Simulation summary

Hg5CdS6 in No. 1, V_Hg^× center (site 3 of 3), calculated in a cell of 24 atoms by r2SCAN+D3(BJ) => computed largest eigenvalue gap in the neighborhood of the Fermi level 1.395 eV, computed energy of the lowest unoccupied state relative to the highest occupied state 0.080 eV
Ta6Mg3O11 in No. 164, P_O center (next to 4 Ta), substituted fraction x = 1/22 by DFT (r2SCAN) => length of lattice vector a 6.125 Å, c lattice constant 7.522 Å, mean dopant–neighbour distance over the 4 closest atoms 2.316 Å, relative change in volume per atom 2.738 %
Ta3NbSe3S3 in Pm by DFT-LDA (remark: doubtful: it includes the strain energy of another functional's geometry) => Nb4Se3S3–Ta4Se3S3 mixing energy (Pm endmembers as reference) -0.280 meV per atom
(100) W3Si4 surface in No. 139, 4.8 Å thin film by DFT (PBEsol) => density of states within about 0.2 eV of the Fermi energy 0.680 states/eV per atom
spinel GeCu2O4 in No. 141, Ru_Cu center, substituted fraction x = 1/8 by SOGGA (remark: doubtful: the moment doesn't fit the electron count, so bands are partly filled on this k-mesh) => total spin magnetic moment of the cell 2.506 μB, maximum local spin moment 2.219 μB
Ca2TaPt3Ge4 in P-4m2, neutral Pt vacancy (8-fold site), 30-atom cell by DFT (r2SCAN) => average outward displacement of the defect's nearest neighbors -0.023 Å, maximum host-atom displacement Δr_max 0.056 Å
NbOCl2Br in No. 5, Se_Br center, substituted fraction x = 1/6 by DFT (PBEsol) => total spin magnetic moment of the cell 1 μB, maximum local spin moment 0.915 μB
MgCdZn2Te4 in Fmm2 by MACE-MPA-0 (machine-learned potential) => volume 32.7 Å3/atom